Formula, Symmetry, Case, Theory, Remark, ω_max(Γ) [cm-1]
Sc4Au3In, "R-3m, No. 166", under an applied pressure of 3 GPa, PET-OMat-S (machine-learned potential), without LO-TO splitting, 219
BaV2As2O11, R-3m, -, HSE06, without LO-TO splitting, 1023
Hg2Zn5S4Se3, "R3m, No. 160", -, PBEsol, without LO-TO splitting, 326
ScAl2N3, "I-4m2, No. 119", -1.5% strain applied along the [100] axis, PBEsol, without LO-TO splitting, 755
DyMn2O6, "P-31m, No. 162", -, SevenNet-0 (machine-learned potential), not the ground state; without LO-TO splitting, 668
MgCd3S3Se, P3m1, at 1 GPa, HSE06, without LO-TO splitting, 329
Sc2ZrRu3Si3, Amm2, -, PET-MAD-S 1.6 (machine-learned potential), without LO-TO splitting, 376
SrCuSi, P63/mmc, -, HSE06, without LO-TO splitting, 292
CaIr2Ge2, I4/mmm, -, PBEsol, without LO-TO splitting, 285
CaTlO6Br, "P312, No. 149", -, r2SCAN, without LO-TO splitting, 640
Mg4Mn4Si3Ge, I4mm, "+1.5% uniaxial strain along [110], other dimensions held", PET-OMat-S (machine-learned potential), not the ground state; without LO-TO splitting, 351
ordered PbSnS0.5Se1.5, "Pmm2, No. 25", +0.75% strain applied along the [010] axis, PET-OMat-S (machine-learned potential), without LO-TO splitting, 183
Ga6NP5, Pmm2, -, PBEsol, without LO-TO splitting, 562
Zr3TaC2N2, R-3m, -, PET-OMat-S (machine-learned potential), without LO-TO splitting, 640
Heusler Co2MnSb, "Fm-3m, No. 225", under an applied pressure of 3 GPa, LDA, without LO-TO splitting, 251
Mo3S2Se4, "P-3m1, No. 164", -, rVV10, without LO-TO splitting, 365
SnAs2Se2Te2, "R3m, No. 160", -, rVV10, without LO-TO splitting, 184
BaMoBiO6, P312, on the lattice of BaMoSbO6, r2SCAN, without LO-TO splitting, 723
Ti3FeRh2, "P4/mmm, No. 123", -, HSE06, "doubtful: the cells may be in different spin or electronic states, so their differences needn't come from the stated change; without LO-TO splitting", 353
AuLiIn2O4, P-6m2, at 4 GPa, HISS, without LO-TO splitting, 943
InAl3N3As, "R3m, No. 160", (0001) plane strained biaxially by +1.5%, PBEsol, "doubtful: the k-mesh, or the interpolation on it, may be too coarse; without LO-TO splitting", 712
HfAs2O6F2, P-3m1, -, HSE06+D3, without LO-TO splitting, 1061
AgAlS2, Pna21, at 2 GPa, PBEsol, without LO-TO splitting, 465
Be3MgSeTe3, "R3m, No. 160", -, GFN1-xTB (tight binding), without LO-TO splitting, 645
YTaN2O, "Pmc21, No. 26", -, r2SCAN, without LO-TO splitting, 932
Hg4SSeTe2, P3m1, on the lattice of Cd4SSeTe2, PET-OMAD-S (machine-learned potential), without LO-TO splitting, 253
Ba3SrTa2Se9, "P-3m1, No. 164", -, MACE-MPA-0 (machine-learned potential), without LO-TO splitting, 254
Ga2AlP3, I-4m2, +0.75% biaxial strain in the (001) plane, PBEsol, without LO-TO splitting, 439
La2Zn2AsSbO2, "P4mm, No. 99", (001) plane strained biaxially by +0.8%, HSE06, without LO-TO splitting, 406
CsEuS2, P63/mmc, -, r2SCAN, without LO-TO splitting, 242
AgSnSb, "F-43m, No. 216", +2.25% strain applied along the [001] axis, PBEsol+D3(BJ), without LO-TO splitting, 125
Tl2CdGeS4, "I-42m, No. 121", -, r2SCAN, without LO-TO splitting, 377